Calculated properties

AlScLu2O6 (space group C2/m) was studied in hybrid DFT (HSE06), where its calculated electronic band gap equals 5.55 eV.
Within LAK, Sn2InPd3 (space group P-6m2) is found to have a calculated electronic band gap of 0.00 eV.
SnPdF6 (space group R-3m) (keeping the PdPbF6 lattice) was studied in r2SCANh, where its calculated electronic band gap equals 2.17 eV.
ordered In0.125Ga0.625Al0.25As (space group C2) was studied in mBEEF, where its calculated electronic band gap equals 1.03 eV.
Within hybrid DFT (HSE06), Sc4La2As2S (space group Cm) (-1.6% (001) biaxial strain) is found to have a calculated electronic band gap of 0.00 eV.
Bi2UO6 (space group P-3m1) (+1% (0001) biaxial strain) was studied in TASK, where its calculated electronic band gap equals 1.77 eV.
Within vdW-DF-C09, Li2HgSiS3Se (space group Cm) (Cm order with 67% unlike pairs) is found to have a calculated electronic band gap of 1.67 eV.
Cs2Cd2AsBi (space group P4mm) was studied in hybrid DFT (HSE06) (remark: doubtful), where its calculated electronic band gap equals 0.35 eV.
Within hybrid DFT (HSE06), yavapaiite-type SrGeP2O8 (space group C2/m) (-2.4% (001) biaxial strain) is found to have a calculated electronic band gap of 6.79 eV.
ordered Sr5N2Se0.5S1.5 (space group P1) (-3% (010) biaxial strain) was studied in hybrid DFT (HSE06), where its calculated electronic band gap equals 1.67 eV.
C18H14O2Se2 (space group P-1) (-0.75% (010) biaxial strain) was studied in HSE06+D3(BJ), where its calculated electronic band gap equals 1.06 eV.
Within DD-r2SCANH, GaCuBeS3 (space group Cc) is found to have a calculated electronic band gap of 3.08 eV.
Within hybrid DFT (HSE06), Mg7PbS6Se2 (space group P3m1) is found to have a calculated electronic band gap of 2.27 eV.
3R-MoS2 (space group R3m) (+3% shear strain between [1-100] and [0001]) was studied in HSE06+D3, where its calculated electronic band gap equals 1.57 eV.
Within LAK, Hf3Te2 (space group I4/mmm) is found to have a calculated electronic band gap of 0.00 eV.
B3Al5As3Sb5 (space group R3m) was studied in SOGGA, where its calculated electronic band gap equals 0.00 eV.
ordered MgS0.2Se0.2Te0.6 (space group R3m) (ε_[1-100] = +2.4%, uniaxial) was studied in LAK, where its calculated electronic band gap equals 2.42 eV.
Within r2SCAN-L, CdGaInO4 (space group R3m) (keeping the InGaZnO4 lattice) is found to have a calculated electronic band gap of 1.33 eV.
C14H4S12 (space group P21) was studied in DD-r2SCANH, where its calculated electronic band gap equals 3.03 eV.
Within HISS, Sn4Co (space group P4/nbm) is found to have a calculated electronic band gap of 0.00 eV.
PdV2S2Se4 (space group C2/m) was studied in r2SCAN+D3(BJ), where its calculated electronic band gap equals 0.00 eV.
Within PBE0, Bi3ScSb2Te9 (space group P3m1) is found to have a calculated electronic band gap of 1.18 eV.
When SnSe2 (P-3m1) is measured, the band gap is 1.05 eV (approximate value). SnSe2 (space group R-3m) was studied in HSE06+D3(BJ), where its calculated electronic band gap equals 1.31 eV.
Within DFT (PBEsol), SrGaSiH (space group P3m1) (+2.4% biaxial strain in the (10-10) plane) is found to have a calculated electronic band gap of 0.20 eV.
Within r2SCAN+D3(BJ)-ATM+SOC, Cd3Au4La (space group P4/mmm) (keeping the LaAu4Al3 lattice) is found to have a calculated electronic band gap of 0.00 eV.
half-Heusler NiLuSb was studied in r2SCANh, where its calculated electronic band gap equals 0.60 eV.
SnPb7S6Se2 (space group C2/m) (-1.5% (100) biaxial strain) was studied in hybrid DFT (HSE06), where its calculated electronic band gap equals 0.41 eV.
V3Cr (space group P4/nmm) was studied in HISS+SOC, where its calculated electronic band gap equals 0.00 eV.
Ti2MnCdC (space group I4/mmm) (on the lattice of Sc2MnCdC) was studied in hybrid DFT (HSE06), where its calculated electronic band gap equals 0.00 eV.
Within DFT (LDA), IrTi4Zr (space group C2/m) is found to have a calculated electronic band gap of 0.00 eV.
ordered Ga0.625Al0.375Se0.875S0.125 (space group P3m1) (+4.5% shear deformation between [11-20] and [0001]) was studied in HSE06+D3(BJ), where its calculated electronic band gap equals 1.71 eV.
Within hybrid DFT (HSE06), CdGePSb (space group Pc) (50% unlike-species pairs, P1 ordering) (remark: doubtful: the gap is so narrow that the bands may be crossed or inverted) is found to have a calculated electronic band gap of 0.12 eV.